Calculations on WTi3Si4 (Pmm2) with PET-MAD-S 1.6 (machine-learned potential) (remark: without LO-TO splitting) yield a highest zone-center phonon of 430 cm-1.
Calculations on cubic perovskite KNiF3 (Pm-3m) (-3% biaxial strain in the (001) plane) with HSE06 hybrid DFT yield a magnetic moment of 0.0 μB/atom.
Calculations on Al2YbYO6 (P-3m1, #164) with DFT (PBEsol) yield an elastic Debye temperature of 577.1 K.
With GW (G0W0@PBE), we obtain for HfSnS2Se2 (P3m1) (+3% biaxial strain in the (0001) plane, other dimensions held) a calculated smallest direct gap of 1.986 eV.
With r2SCAN meta-GGA, we obtain for BiTaK2O6 (P4/mmm, #123) a density of states within about 0.2 eV of the Fermi level of 0.169 states/eV per atom.
With SevenNet-l3i5 (machine-learned potential), we obtain for B2 W0.5Mo0.5 (Pm-3m, #221) a formation energy of 0.0 eV/atom.
Calculations on ZrHf2O6 (I4/mmm, #139) (under 8 GPa) with PET-OMat-S+D3(BJ) (machine-learned potential) yield a volume of 10 Å³/atom.
With r2SCAN meta-GGA, we obtain for VTiO4 (Pnc2, #30) (under uniaxial strain of -2% in the [001] direction) a lattice constant c of 5.368 Å.